Calculated properties

r2SCAN with spin–orbit coupling predicts that ordered K$_{0.5}$Na$_{0.5}$GaCl$_{4}$ in R-3 has a spin-orbit-induced spin splitting in the valence band of 0.00 meV, a valence-band spin-splitting coefficient α of 0.00 eV Å, a spin-splitting energy ΔE (CB) of 0.00 meV and a conduction-band spin-splitting constant α of 0.00 eV Å. r2SCAN+rVV10 shifted to the HSE06 gap predicts that Cs$_{3}$La$_{2}$AcSe$_{6}$ (cesium lanthanum actinium selenide) in C2/m has a refractive index extrapolated to infinite wavelength of 2.21, a high-frequency dielectric constant of 4.87, an index of refraction n for 589 nm light of 2.34, a long-wavelength refractive-index anisotropy of 0.082, a birefringence at 589 nm of 0.110 and an Abbe no. of 11. r2SCAN shifted to the HSE06 gap gives YAgOS in R-3m a refractive index perpendicular to the c axis at 589 nm of 2.43 and a n (E ∥ c, λ = 589 nm) of 2.67. r2SCAN gives Na3CeF8 in Pm-3m a magnetic moment per atom of 0.08 μB/atom.